Calculated properties

We ran r2SCAN on SnGeC₃Si₇ (Cm, no. 8) (remark: doubtful: it includes the strain energy of another functional's geometry) and found that its E_mix (ref. SnGe₄Si₇ and SnC₄Si₇, both Cm) is 9.614 meV per atom.